Calculated properties

According to GFN1-xTB (tight binding), tetragonal Cl4Cu3Li (space group I-42m) has a volume of 20.2 Å³/atom.
According to r2SCAN, hexagonal InPd6Sb (space group P-6m2) has a volume of 16.1 Å³/atom.
At the MACE-MPA-0 (machine-learned potential) level, Ba3EuTi4O10 (space group I4/mmm) shows a volume of 14.8 Å³/atom.
According to r2SCAN, orthorhombic Al3Fe5 (space group Cmmm) (remark: doubtful: it relaxed to a cell whose proportions differ from the given one's by over 8%) has a volume of 12.6 Å³/atom.
At the PBEsol level, Cs2Na2MgCd3Sb4 (space group Cm) shows a volume of 31.7 Å³/atom.
According to MACE-MPA-0+D3(BJ) (machine-learned potential), cubic PRhS (space group P2_13) has a volume of 15.3 Å³/atom.
According to r2SCAN, monoclinic As3Sb5Sc10Se2 (space group Pm) has a volume of 23.0 Å³/atom.
According to HSEsol, orthorhombic ordered LaCo2Si0.5Ge0.5N (space group Amm2) (remark: doubtful) has a volume of 14.4 Å³/atom.